Simulation summary

Experimentally, unstrained Mg2SnS4 (orthorhombic, Pnma) has a band gap of 2.05 eV (approximate). Mg2SnS4 (I-42m) (+3.6% biaxial strain in the (100) plane, other dimensions held) was studied in B1WC, where its calculated smallest direct gap equals 3.506 eV. Within r2SCAN, Cs3NbO4 (I-42m) (on the lattice of Rb3NbO4) is found to have a calculated smallest direct gap of 4.215 eV. Ga2B3N5 (Cm) (+1.5% biaxial strain in the (010) plane, other dimensions held) was studied in GW (G₀W₀@r²SCAN), where its calculated smallest direct gap equals 5.043 eV. As measured, Si (Fd-3m) has a smallest direct gap of 3.38 eV (298 K, approximate, transition at zone centre, electromodulation reflectance). As measured, Si (phase not stated) has a hole mass of 0.16 m_e (lowest hole mass). hexagonal diamond Si (P63/mmc) was studied in HISS, where its calculated smallest direct gap equals 2.065 eV and its orientationally averaged effective hole mass (harmonic average) equals 0.264 m₀. Within TM, C30H20OS (P-1) is found to have a calculated smallest direct gap of 1.459 eV. CdAc2O4 (I4/mmm) was studied in sX-LDA, where its calculated smallest direct gap equals 4.199 eV. Within HSE06, Cu2AlGaO4 (R-3m) is found to have a calculated smallest direct gap of 3.908 eV, a Hill shear modulus of 71.66 GPa, an E_VRH of 189.3 GPa, a second-order elastic constant C11 of 280.6 GPa, a second-order elastic constant C12 of 86.79 GPa and a second-order elastic constant C13 of 94.33 GPa. Zn6SnSSe6 (R3m) was studied in r2SCAN, where its calculated smallest direct gap equals 1.371 eV. Experimentally, In0.4Ga0.6As (alloy, F-43m) has a band gap of 0.9 eV (polycrystal, direct, n-type, extrapolated to 0 K, optical absorption). Within evGW0@r²SCAN, ordered In0.4Ga0.6As (Imm2) is found to have a calculated smallest direct gap of 0.873 eV. Within r2SCAN, ZnHfO3 (R-3) is found to have a calculated smallest direct gap of 4.926 eV. C20H28Se4 (P-1) was studied in DD-PBE0, where its calculated smallest direct gap equals 3.160 eV. AgCuHgSnS4 (I-4) was studied in CAM-B3LYP, where its calculated smallest direct gap equals 3.267 eV.